DFT results

According to HSE06 ΔSCF on r2SCAN+rVV10 geometries, a C atom (in C6H16NSi; bonded to 3 H and C; one of 4 alike) of reacted SiH3(NiPr2) (split into C6H16NSi (on O) and H (on Hf)) on clean (-111)-oriented monoclinic HfO₂ surface (θ = 0.76 nm⁻²) (remark: not checked against measurements; other products may be lower) has a core-level C 1s binding-energy shift (relative to C bonded to 3 H and C in gaseous SiH3(NiPr2)) of -0.23 eV.
At the PBEsol ΔSCF on r2SCAN+rVV10 geometries level, a C atom (bonded to 2 H, O and C; one of 4 alike) of intact adsorbed Zr(OEt)4 on (101)-oriented α-cristobalite SiO₂ with a single-silanol surface concentration of 4.9 × 10¹⁴ cm⁻² (θ = 0.61 nm⁻²) (remark: not checked against measurements) shows a core-level C 1s binding-energy shift (relative to C bonded to 2 H, O and C in gaseous Zr(OEt)4) of -0.02 eV.